Simulation summary

1. SiO2 (C2221), at 2 GPa: PBEsol shear modulus (Hill average) 24.63 GPa, Young's modulus (Hill average) 56.46 GPa, Poisson's ratio (Hill average) 0.146, longitudinal speed of sound in a polycrystal 4.988 km/s, transverse speed of sound in a polycrystal 3.211 km/s; vs observed: SiO2 (amorphous) at ambient pressure: Poisson's ratio = 0.17 (glass); SiO2 (amorphous, fused quartz) at ambient pressure: shear modulus = 31.2 GPa (298 K), Young's modulus = 73 GPa; SiO2 (amorphous, vitreous silica) at ambient pressure: transverse speed of sound = 3750 m/s, or 3.75 km/s (ultrasonics); SiO2 (quartz, P3121) at ambient pressure: longitudinal speed of sound = 6.05 km/s
2. tetragonal GaMoTi2 (P4/mmm): HSE06 density of states within about 0.2 eV of the Fermi level 0.408 states/eV per atom, mean Fermi velocity 5.466 10⁵ m/s